Si atom jump along Si(0)–Si(2+)–O (entry 46, d(Si–Si) = 2.34 Å, θ(Si–O–Si) = 150°) in Si(001)/SiO$_{2}$ interface model B at a strain of +6.0% by PET-MAD (a learned potential) => formation energy (reference: atom in c-Si) 3.20 eV, net energy change on hopping -0.0283 eV
B for Ge in the film (site 1, with 1 Ti, 3 Ge and 1 Si as neighbours) at a contact of amorphous Ti0.50(Si,Ge)0.50 on Si0.5Ge0.5, sample 1 by r²SCAN (VASP, relaxed) => segregation energy with respect to a bulk site -0.114 eV, change in electron Schottky barrier height 0.258 eV, change in volume relative to the undoped structure -12.9 Å3